{"formula": "VTiZrS6", "sg": "Cm", "xc": "LDA", "theoretical bandgap energy [eV]": 0.00}
{"formula": "PtCo6Ge4", "sg": "P3m1", "xc": "PET-OMat-S (machine-learned potential)", "formation energy from the elements [eV/atom]": -0.09}
{"formula": "CuTiHf", "sg": "P4/nmm", "case": "-0.75% (110) biaxial strain", "xc": "r²SCAN", "cell parameter a [Å]": 3.066, "c lattice constant [Å]": 10.65, "D_calc [g/cm3]": 9.616, "mean nearest-neighbor separation [Å]": 2.703, "minimum first-shell coordination distance d_min of Hf [Å]": 2.838, "maximum first-shell bond length around hafnium [Å]": 3.372}
{"formula": "GaAl3Se6", "sg": "Cm", "xc": "HSE", "volume per atom [Å^3/atom]": 28.0}
{"formula": "Cs2GeCl5Br", "sg": "I4mm", "case": "-1.5% strain applied along the [001] axis", "xc": "GGA-PBEsol", "strain energy per atom [meV atom⁻¹]": 0.422, "σ (uniaxial, tension positive) [GPa]": -0.176}
{"formula": "MnPtS4", "sg": "C2/m", "xc": "HSE", "remark": "doubtful: the gap is so narrow that the bands may be crossed or inverted", "theoretical bandgap energy [eV]": 0.13}
{"formula": "Ir2Ta", "sg": "Cmmm", "case": "-3% strain applied along the [100] axis", "xc": "r²SCAN", "maximum first-shell bond length around iridium [Å]": 2.922, "average lateral strain [%]": 1.074}
{"formula": "MoWTa6", "sg": "Pmmm", "xc": "GGA-PBEsol", "volume per atom [Å^3/atom]": 17.0}